Computed values

crystal & symmetry & system & method & remark & result \\
\hline
one Sr atom on free-standing graphene with a six-atom hole (one ring) & - & - & r²SCAN+rVV10 & not checked against measurements; the atom falls into the opening, which then holds it; leaving the opening costs more & barrier to pass through the sheet from where it lands 0.00 eV \\
Mo(111) with adsorbed cyclo-CH$_{2}$CH$_{2}$CH$_{2}$CH$_{2}$CH$_{2}$ & - & - & rev-vdW-DF2 & this method missed its lab check on binding energies & harmonic free energy of adsorption at 10 Pa (200 °C) 0.57 eV; harmonic free energy of adsorption at 10 Pa (300 °C) 0.80 eV; harmonic free energy of adsorption at 10 Pa (400 °C) 1.02 eV \\
a-SiO$_{2}$ with a surface OH coverage of 4.1 per nm² & - & tricarbonyl(2,3-dimethylbutadiene)ruthenium adsorbed on a full inhibitor layer of (dimethylamino)trimethylsilane (bound by SiMe3(NMe2) + H* → SiC3H9* + C2H7N; 2.8 per nm²), less one molecule per cell,, in-plane cell area 1.45 nm² & ωB97M-V//r²SCAN+rVV10 & not checked against measurements; one patch of a glass that a learned potential made; the slab has a lower form & molecular adsorption energy (negative if bound) -0.72 eV \\
H atom loss from gaseous HNiPr$_{2}$ to form NiPr$_{2}$ & - & parent molecule: diisopropylamine & r²SCAN-D4//ωB97X-D3(BJ) & not checked against measurements & bond dissociation energy at 0 K 3.72 eV \\
gas-phase reaction V(iPr)Cl3 → VCl3 + iPr & - & - & a collision-limit estimate on CCSD(T)//PBE0-D3(BJ) & not checked against measurements; the program warned about an electronic state & log10 of an upper bound on the high-pressure rate constant in s⁻¹ (200 °C) -2.3; log10 of an upper bound on the high-pressure rate constant in s⁻¹ (300 °C) 1.5; log10 of an upper bound on the high-pressure rate constant in s⁻¹ (400 °C) 4.1 \\
clean RuAl(110) surface & - & surface Ru atom (bonded to 6 Al and 4 Ru, and to O of the adsorbate; 0.1 Å above the adsorbate-free surface's top heavy atom) beside intact adsorbed SiMe3(OH), areal coverage of 1.00 per square nanometer & RPBE ΔSCF on r²SCAN+rVV10 geometries & its lab check passed, but had no case like this; its calibration, in a metal, may not carry over & core-level Ru 3d5/2 binding energy (from the Fermi level, calibrated to one measured line) 278.80 eV \\
TiSi (titanium monosilicide) & Pnma & (100) facet, outer planes as cut: Ti/Si/Si/Ti at depths of 0.0/0.9/1.4/2.3 Å, axes: 6.5 × 3.6 × 5.0 Å & optB88-vdW//rev-vdW-DF2 & not checked against measurements & surface energy 2.45 J/m2 \\
amorphous phase of In-Ga-Zn-O with 4:2:3 cation stoichiometry & - & O atom (bonded to 4 In at 2.17 to 2.35 Å), sample 2, generated by quenching, no defect introduced & r2SCAN & such values missed their lab check; a learned potential made the glass; the sign means little, as η is near 1 & quadrupole coupling C_Q of ¹⁷O 2.74 MHz; field-gradient asymmetry η 1 \\
P–O hydrolysis of PO(OH)$_{2}$-OSi(OH)$_{3}$ (PSG cluster model) in pure water & - & associative mechanism, in pure water, 3 extra water molecules treated explicitly & PBE0-D3(BJ)/SMD//B3LYP-D4 & this method missed its lab check; in ωB97M-V/SMD it lies below a neighboring minimum, so is no barrier from that side & Gibbs energy of the second transition state relative to the separated reactants (H transfer, 25 °C) 86.7 kJ/mol \\
Ge–Ge bond oxidation in GeH(GeH$_{3}$)F-GeH$_{3}$ (a germanium cluster model) by H$_{2}$O$_{2}$ in aqueous solution & - & microsolvated by 3 additional waters, etchant at 1 mol L⁻¹, alternative to the lowest-energy path found, oxidation in a single step & ωB97M-V/SMD//B3LYP-D4 & this method missed its lab check; ωB97M-V's barriers for Ge and SiGe are far above those from measured etch rates & Gibbs energy barrier at 25 °C (largest rise from the reactants or any minimum reached first) 138.5 kJ/mol \\
wurtzite AlN & P63mc & Pt on Al's site, in its lowest form at each charge & r2SCAN & not checked against measurements & lowest principal value of the elastic dipole (positive if it expands the crystal) (charge -1, Fermi level at the valence band top) 5.1 eV; middle principal value of the elastic dipole (positive if it expands the crystal) (charge -1, Fermi level at the valence band top) 12.7 eV; highest principal value of the elastic dipole (positive if it expands the crystal) (charge -1, Fermi level at the valence band top) 18.3 eV \\
cerium-doped tetragonal-phase HfO$_{2}$ (P42/nmc), doping level 12.5% of cation sites & - & epitaxially strained to the (111) plane of the polar phase at +2% biaxial strain, in its own lowest-energy orientation, single Hf$_{28}$Ce$_{4}$O$_{64}$ SQS & PBEsol & not checked against measurements; the tetragonal cell is distorted, and is tetragonal only on average & mean optical permittivity 5.51 \\
monoclinic (P21/c) Hf$_{0.5}$Zr$_{0.5}$O$_{2}$ with La on 6.25% and Si on 3.12% of cation sites and compensating vacancies on 1.56% of O sites & - & relaxed lattice parameters and positions (zero stress), one Zr$_{15}$Hf$_{14}$La$_{2}$SiO$_{63}$ SQS, no configurational averaging & LDA & not checked against measurements & calculated band gap (counting any defect levels) 3.78 eV \\
O in place of one Rh atom 0.2 Å below the Al/Rh-terminated RhAl(110) surface & - & O relaxes off the site & rev-vdW-DF2 & metastable, as the impurity lies lower away from the site & height of O above the clean surface's top atoms 0.03 Å; displacement of O from the lattice site 1.20 Å; distance from O to the nearest Al 1.97 Å; distance from O to the nearest Rh 2.16 Å; Bader charge of O -1.54 e; largest displacement of a host atom 0.34 Å \\
isolated Cu adatom at an Zn-alloyed A-type step edge on Cu(111) (Zn in alternate edge sites) & - & - & r²SCAN+rVV10 & this method missed its lab check on metal adatoms; the added element's arrangement is assumed & adsorption energy at the step's foot, from the free atom (negative if bound) -3.838 eV \\
amorphous In-Zn oxide (In:Zn = 1:3) & - & Zn atom (bonded to 4 O; 3.19 Å from the defect) at interstitial H (charge +1; as a hydroxyl; nearest metals Zn at 2.3 Å, In at 2.7 Å, Zn at 2.7 Å, Zn at 2.8 Å and In at 2.8 Å) & HSE06 on r²SCAN geometries & such values missed their lab check; a learned potential made the glass & quadrupole coupling C_Q of ⁶⁷Zn 35.6 MHz \\